Calculated properties

Task: estimate the PBEsol result for Rb2BaSn2Te4 in C2/m, monoclinic (remark: doubtful).
Answer: ε_∞ (isotropic average) 9.013 and static refractive index n(0) averaged over directions 3.002